Within optB88-vdW//r2SCAN+rVV10, isopropoxodimethylaluminium adsorbed on a full inhibitor layer of butanethiol (bound by BuSH → C4H9S* + ½ H2; 6.1 per nm²) on bare W(110) surface (1.48 nm² cell) (remark: not checked against measurements) is found to have a molecular adsorption energy, E(surface + molecule) − E(surface) − E(molecule) of -0.51 eV.
Bis(N,N'-diisopropylacetamidinato)cobalt adsorbed on a full inhibitor layer of (dimethylamino)trimethylsilane (bound by SiMe3(NMe2) + H* → SiC3H9* + C2H7N; 2.8 per nm²), less one molecule per cell, on amorphous SiO2 with 4.1 OH/nm² (1.45 nm² cell, gas at 10 Pa) was studied in transition-state theory on r2SCAN+rVV10 (remark: not checked against measurements; one patch of a glass that a learned potential made; the slab has a lower form; with estimated vibrations), where its common logarithm of the fraction of sites occupied by the intact molecule at equilibrium at 250 °C, disregarding reactions equals -9.0.
Within HSE06-D3(BJ)//r2SCAN+rVV10, tricarbonyl(trimethylenemethane)ruthenium adsorbed on a full inhibitor layer of (dimethylamino)trimethylsilane (bound by SiMe3(NMe2) + H* → SiC3H9* + C2H7N; 3.1 per nm²) on hydroxylated monoclinic HfO2(-111) surface with 2.3 terminal and 2.3 bridging OH groups per nm² (1.31 nm² cell) (remark: not checked against measurements) is found to have a molecular adsorption energy, E(surface + molecule) − E(surface) − E(molecule) of -0.47 eV.
Within optB88-vdW//r2SCAN+rVV10, the reaction [C5H8N]* + Ru(tmm)(CO)3 → [C5H8N]Ru(tmm)(CO)2* + CO (Ru(tmm)(CO)3 = tricarbonyl(trimethylenemethane)ruthenium) at a full inhibitor layer of pentanenitrile (bound by BuCN → C5H8N* + ½ H2; 2.8 per nm²), less one molecule per cell, on bare TiN(100) (1.78 nm² cell) (remark: not checked against measurements; a higher saddle may lie on the way; an unconfirmed saddle) is found to have an apparent barrier (transition state vs. separated reactants) of 0.80 eV and an activation energy from the adsorbed state of 2.06 eV.